DFT results

formula & space group & method & result \\
\hline
MgCdSSe & P4/mmm, No. 123 & MS-B86bl & density of states within about 0.2 eV of the Fermi energy 0.067 states/eV per atom \\
magnesium silver gallium telluride MgAgGaTe3 & Cm, No. 8 & DD-RSH-CAM & calculated E_g 1.25 eV \\